| crystal | symmetry | theory | remark | formation energy referenced to the P1 phases of Cu$_{2}$ZnSiTe$_{4}$ and Cu$_{2}$ZnSiSe$_{4}$ [meV atom⁻¹] |
|---|---|---|---|---|
| Cu4Zn2Si2Te7Se | P1 | sX-LDA | doubtful: it includes the strain energy of another functional's geometry | 9.127 |